Computed values

PBEsol run on In8Au in I4/mmm, (110) face, 13.9 Å slab finished: vacuum work function = 4.12 eV